Simulation summary

W6Ti (#166), neutral W-site vacancy (VW) (next to 3 Ti and 11 W), calculated in a cell of 28 atoms / HISS / density of states within about 0.4 eV of the Fermi level 0.480 states/eV per atom
Ru2LaGeN (#63), neutral La-site vacancy (VLa), calculated in a cell of 30 atoms / DFT (PBEsol) / density of states within about 0.4 eV of the Fermi level 0.606 states/eV per atom
Sr2CaAu2 (P4/mbm) / r2SCAN meta-GGA / density of states within about 0.4 eV of the Fermi level 0.565 states/eV per atom
Cu3RuO6 (#148), Os dopant on a Ru site (OsRu) (site 2 of 2), on 1 of 4 sublattice sites / r2SCAN+rVV10 (remark: doubtful: the cells may be in different spin or electronic states, so their differences needn't come from the stated change) / density of states within about 0.4 eV of the Fermi level 0.340 states/eV per atom / spin polarisation near the Fermi level 31.21 % / net spin moment of the cell 4.008 μB / largest spin moment on one atom 1.388 μB
Al7Ag2CaSr2 (#12), Zn dopant on an Al site (ZnAl) (6-fold site), on 1 of 21 sublattice sites / DFT (PBEsol) / density of states within about 0.4 eV of the Fermi level 0.416 states/eV per atom
A15 IrV3, Au dopant on an Ir site (Au_Ir), on 1 of 8 sublattice sites / HISS / density of states within about 0.4 eV of the Fermi level 0.447 states/eV per atom
hcp Al, Nb at a substitutional site (NbAl), 5.56% Nb substitution / WC (remark: doubtful: the k-mesh, or the interpolation on it, may be too coarse) / density of states within about 0.4 eV of the Fermi level 0.430 states/eV per atom
InAu5Sb2 (P21/m), Cd substituting for In, 1 in 4 / HSE06 hybrid DFT / density of states within about 0.4 eV of the Fermi level 0.297 states/eV per atom
Y2ScCu3 (P4/mmm), neutral Y vacancy, 24-atom cell / r2SCAN+rVV10 / density of states within about 0.4 eV of the Fermi level 0.735 states/eV per atom
Cu2ScMg (#225), Sn dopant on a Mg site (SnMg), on 1 of 8 sublattice sites / vdW-DF2 / density of states within about 0.4 eV of the Fermi level 0.597 states/eV per atom
PtRu6Ta5 (#71) / HSE12s / density of states within about 0.4 eV of the Fermi level 0.371 states/eV per atom
CoRh3La8 (#166), neutral La-site vacancy (VLa) (next to 3 Rh), calculated in a cell of 24 atoms / SCAN+rVV10 / density of states within about 0.4 eV of the Fermi level 0.864 states/eV per atom
A15 V3Sb (Pm-3n), Ga substituting for Sb, 1 in 8 / DFT (PBEsol) / density of states within about 0.4 eV of the Fermi level 1.030 states/eV per atom
Sc5Ge3 (#193) / OFR2 / density of states within about 0.4 eV of the Fermi level 0.618 states/eV per atom
In5Ag8Ni (#6), neutral In-site vacancy (VIn) (site 5 of 5), calculated in a cell of 28 atoms / HISS / density of states within about 0.4 eV of the Fermi level 0.272 states/eV per atom
Ga4Cr (#229), neutral Cr-site vacancy (VCr), calculated in a cell of 25 atoms / DFT (PBEsol) / density of states within about 0.4 eV of the Fermi level 0.380 states/eV per atom